First-principles data

Task: estimate the DFT-r2SCAN result for TiCoSi (space group #189).
Answer: density of states within about 0.2 eV of the Fermi level 0.690 states/eV per atom

Task: estimate the WC result for AuAg₂Sn₃ (space group #65).
Answer: density of states within about 0.2 eV of the Fermi level 0.379 states/eV per atom

Q: What does DFT (LDA) give for VBGe₂ (space group #160)?
A: The density of states within about 0.2 eV of the Fermi level is 0.938 states/eV per atom, the mean Fermi velocity is 2.199 10⁵ m/s, the spin polarisation near the Fermi level is 15.13 % and the largest spin moment on one atom is 2.039 μB.

Q: What does revPBE give for InAlO₃ (space group #221)?
A: The density of states within about 0.2 eV of the Fermi level is 0.274 states/eV per atom.